DFT results

compound	symmetry	system	theory	remark	result
(101)-oriented tetragonal Mg2Pd surface	I4/mcm	4.2 Å film	PBEsol	-	surface energy γ 1.06 J/m^2
LaBiAl2O6	R3	neutral La-on-Al antisite (site 2 of 2), 40-atom cell, from the pure elements	HSE06	-	ΔE_f 4.73 eV
orthorhombic Zr8Sn2C4SbAs	Imm2	-	MACE-MPA-0 (machine-learned potential)	-	v_t (polycrystal) 3.475 km s⁻¹; elastic Debye temperature θ_D 443.4 K
(100)-oriented tetragonal Sc4SiTe3 surface	I4/mmm	5.7 Å film	r2SCAN	-	surface energy γ 0.44 J/m^2
V4Pd5	-	slab cut parallel to the (001) plane, about 7 Å thick, with Ag for the outermost Pd	PBEsol	-	work function Φ 4.45 eV
orthorhombic ThBi	Imma	-	HSE06	-	DOS within ~0.4 eV of E_F 0.755 states/eV per atom
(110)-oriented monoclinic RuOsTe4 surface	P2/m	12.8 Å film	HISS+SOC	-	VBM depth below vacuum 5.19 eV
tetragonal YAlN2	P-4m2	-	r2SCAN	-	unit-cell parameter a 3.411 Å; cell length c 4.812 Å
(010)-oriented monoclinic InAl2B2As5 surface	Cm	5.6 Å film	BEEF-vdW	-	calculated energy gap 0.25 eV
cubic CrMnCoSi	F-43m	-	WC	doubtful	total magnetic moment per atom 0.50 μ_B/atom
trigonal Nb2CuCS2	P3m1	neutral Cu on the S site (6-fold site), 24-atom cell	TM	-	DOS within ~0.4 eV of E_F 0.298 states/eV per atom
(100)-oriented monoclinic Ca2Cu2Ga surface	C2/c	13.7 Å film	HSE12s	-	work function Φ 2.47 eV
monoclinic Mg3Sc2SiO8	Cm	-	RS-DDH	-	calculated energy gap 6.63 eV
rhombohedral Zn2HfGeO6	R3	-	HSE06	-	average volume per atom 10.7 Å3/atom
cubic MgYAgCu	F-43m	neutral missing Mg atom, 32-atom cell	r2SCAN	-	DOS within ~0.4 eV of E_F 0.629 states/eV per atom
tetragonal Ag4Al3	I4/mmm	-	EAM (force field)	-	average volume per atom 16.7 Å3/atom
AgAlS2	P3m1	Sb substituting for Ag, 1 in 9	r²SCAN+rVV10	-	cell spin magnetic moment 2 μB; maximum local spin moment 0.396 μB
(110)-oriented tetragonal Zr2Ti2CrN5 surface	I4/mmm	8.7 Å film	r²SCAN+rVV10	-	DOS within ~0.2 eV of E_F 0.357 states/eV per atom; electron spin polarization in an energy window around E_F -7.61 %; maximum local spin moment 3.198 μB
D019 MoCo3	-	-	PBEsol+SOC	-	DOS within ~0.4 eV of E_F 0.913 states/eV per atom; maximum local spin moment 0.317 μB; magnitude of the largest atomic orbital magnetic moment 0.010 μB
trigonal LuPdSn	P31m	neutral missing Sn atom, 27-atom cell, from the pure elements	HSE06	doubtful: it includes the strain energy of another functional's geometry	ΔE_f 2.28 eV
(11-20)-oriented trigonal ZrMo2SiC4 surface	P3m1	8.5 Å film	r²SCAN+rVV10	-	work function Φ 4.00 eV
cubic Mo6IrPt	Pm-3	-	r2SCAN	-	DOS within ~0.4 eV of E_F 1.047 states/eV per atom
SnGe3	C2	(100) surface, 10.4 Å film, hydrogen-capped	PBEsol	-	calculated energy gap 0.53 eV
trigonal Cs2CoS2F	P-3m1	neutral F self-interstitial, 24-atom cell, from the pure elements	r²SCAN+rVV10	-	ΔE_f -2.23 eV